Simulation summary

At the GGA-PBEsol level, Hf2InTe4 in P2/m shows a calculated energy band gap of 0.00 eV.

At the GGA-PBEsol level, monoclinic potassium silver mercury sulfide KAgHgS₂ in C2/m, No. 12 (+3% (010) biaxial strain, out-of-plane dimension fixed) shows a strain energy per atom of 5.142 meV atom⁻¹ and an average in-plane stress (tensile positive) of 1.001 GPa.

At the DFT-LDA level, TiTa5Ge3 in R3 (+1.6% biaxial strain in the (0001) plane) shows a DOS near EF (about ±0.2 eV) of 0.488 states/eV per atom.

At the r2SCAN meta-GGA level, Ni2AuAl in P4/mmm (remark: without LO-TO splitting) shows a highest Γ-point phonon frequency of 320 1/cm.

At the r2SCAN meta-GGA level, tetragonal barium strontium iron oxide Ba₂SrFeO₆ in I4/m, No. 87 shows a formation energy per atom of -2.32 eV per atom.

At the r2SCAN meta-GGA level, orthorhombic Mg₂HgSe₂Te in Cmc2₁, No. 36 shows a formation energy per atom of -0.97 eV per atom.

At the GGA-PBEsol level, monoclinic intermetallic V₂FeCo₃ in C2, No. 5 ((001) biaxial strain, ε = +1.5%) shows a length of lattice vector a of 4.352 Å, a lattice parameter b of 7.708 Å, a c-axis length of 4.233 Å, a calculated density of 8.274 g/cc, an average distance from each atom to its closest neighbor of 2.443 Å and a shortest Co–neighbor distance in the first coordination shell of 2.418 Å.

According to r2SCAN meta-GGA, cubic intermetallic Co₇In in Fm-3m, No. 225 has a spin polarisation of the electronic states near the Fermi level of -63.94 %, a VRH shear modulus G of 56.60 GPa, a VRH Young's modulus of 153.1 GPa, an elastic modulus C11 of 198.8 GPa, an elastic modulus C12 of 160.6 GPa and an elastic modulus C44 of 112.6 GPa.

According to vdW-DF-cx, trigonal Pb₂MnZnO₂SeS in P3m1, No. 156 has a maximum site-projected spin moment of 4.432 μ_B.

According to AM05+U+SOC, cubic titanium vanadium oxide TiVO₃ in Pm-3m, No. 221 (remark: not the ground state) has a DOS near EF (about ±0.2 eV) of 0.225 states/eV per atom, a maximum site-projected spin moment of 1.674 μ_B and a highest atom-resolved orbital moment mL in absolute value of 0.079 μ_B.

According to GGA-PBEsol, tetragonal strontium ruthenium tin oxide Sr₂RuSnO₆ in P4/mmm, No. 123 has a length of lattice vector a of 3.950 Å, a c-axis length of 8.121 Å, a calculated density of 6.435 g/cc and an average distance from each atom to its closest neighbor of 2.143 Å.

According to GGA-PBEsol, hexagonal iron palladium sulfide FePdS₂ in P-6m2, No. 187 (remark: doubtful) has a c-axis length of 7.269 Å.